DFT results

Calculations on Mo2S3Se (space group Pmm2) (+3.6% biaxial strain in the (010) plane, other dimensions held) with HSE06@PBE yield a computed direct band gap of 1.401 eV.

Calculations on Hf2ScKO6 (space group #38) with HSE06 hybrid DFT yield a computed direct band gap of 5.505 eV.

With HSE06 hybrid DFT, we obtain for GaSc3N4 (space group P-43m) a computed direct band gap of 3.228 eV.

Calculations on wurtzite aluminium arsenide (space group #186) with DFT (PBEsol) yield a computed direct band gap of 1.683 eV. In the lab, AlAs (F-43m) shows a smallest direct gap of 3.0 eV (298 K).

Calculations on SrBaSb4O12 (space group #10) ((001) biaxial strain, ε∥ = -2.25%, ε⊥ = 0) with DFT (PBE) yield a computed direct band gap of 3.310 eV.

With PW91, we obtain for a 2D sheet of MoW2Te2SSe3 a computed direct band gap of 1.371 eV.

With vdW-DF-cx, we obtain for Janus SnSSe a computed direct band gap of 1.228 eV.

Calculations on Mo2W2S7Se (space group #156) (-2% isotropic strain within the (0001) plane) with HSE06@PBE yield a computed direct band gap of 1.966 eV.